VZn3Ga3 (R-3m, rhombohedral) by DFT-HSE06 -> density of states within about 0.4 eV of the Fermi level 0.237 states/eV per atom
CoAuCuSn3 (P-3m1, trigonal) by DFT-PBEsol -> density of states within about 0.4 eV of the Fermi level 0.506 states/eV per atom, shear modulus (Hill average) 42.62 GPa, Young's modulus (Hill average) 113.1 GPa, elastic constant C11 150.1 GPa, elastic constant C12 96.13 GPa, elastic constant C13 76.62 GPa
NiAl3 (Pnma, orthorhombic) by MS1 -> density of states within about 0.4 eV of the Fermi level 0.280 states/eV per atom
τ-MnAl by r2SCAN+rVV10 -> density of states within about 0.4 eV of the Fermi level 0.522 states/eV per atom, spin polarisation near the Fermi level -40.82 %, largest spin moment on one atom 2.850 μB [lab value: MnAl (τ, P4/mmm): ordered moment 1.94 μB (for Mn)]
La2Cu3ZnAl4 (P-4m2, tetragonal), neutral Al-site vacancy (site 3 of 3), 30-site supercell by DFT-r2SCAN -> density of states within about 0.4 eV of the Fermi level 0.583 states/eV per atom
β-W-type Nb3In, substitutional Mo impurity at the Nb site, 1 out of 24 by r2SCAN+rVV10 -> density of states within about 0.4 eV of the Fermi level 1.169 states/eV per atom
Ag2CuSiS4 (I-4, tetragonal), neutral Cu-site vacancy, 32-site supercell by DFT-PBEsol (remark: doubtful: the average over energy may be far from the value at the Fermi level itself, and can even change the other way) -> density of states within about 0.4 eV of the Fermi level 0.584 states/eV per atom
Zr3Pd4Ge2Si2 (C2/m, monoclinic), substitutional Sb impurity at the Si site, 1 out of 6 by DFT-r2SCAN -> density of states within about 0.4 eV of the Fermi level 0.349 states/eV per atom
cubic ReO3, substitutional N impurity at the O site, doped with 8.33% nitrogen by DFT-PBEsol -> density of states within about 0.4 eV of the Fermi level 0.195 states/eV per atom
Sn4SbP2 (R-3m, rhombohedral), substitutional Bi impurity at the Sn site (6-fold site), 1 out of 16 by TASK -> density of states within about 0.4 eV of the Fermi level 0.257 states/eV per atom
AlB2-type ScB2, substitutional Ga impurity at the B site, 1 out of 16 by DFT (LDA) -> density of states within about 0.4 eV of the Fermi level 0.321 states/eV per atom
UCu2As2 (P-3m1, trigonal), neutral Cu-site vacancy, 30-site supercell by DFT-PBEsol -> density of states within about 0.4 eV of the Fermi level 1.048 states/eV per atom, spin polarisation near the Fermi level 89.51 %, net spin moment of the cell 11 μB, largest spin moment on one atom 1.752 μB